Calculated properties

r²SCAN+rVV10 predicts that SnBrF (P4/nmm) has an atomic volume of 21.3 Å³ per atom.
r²SCAN+rVV10 predicts that Zr2PTe2 (R-3m) has an atomic volume of 25.2 Å³ per atom.
GGA-PBEsol predicts that CaPtP (P-6m2) has an atomic volume of 19.5 Å³ per atom.
r²SCAN+D4 predicts that ZnGeCl4 (P2_1/c) has an atomic volume of 26.3 Å³ per atom.
r²SCAN predicts that Mg3Se8 (R-3) has an atomic volume of 23.8 Å³ per atom.
GGA-PBEsol gives Er4HgSn4Se11 (C2/m) an atomic volume of 26.1 Å³ per atom.
r²SCAN+rVV10 predicts that Ba2CuS2Cl2 (I4/mmm) has an atomic volume of 25.5 Å³ per atom.
r²SCAN predicts that MnBe2Al2 (P-1) has an atomic volume of 12.9 Å³ per atom.